First-principles data

Q: What does HSE06+D3 give for hexagonal AlGaTe2 in No. 187?
A: The calculated bandgap is 1.31 eV.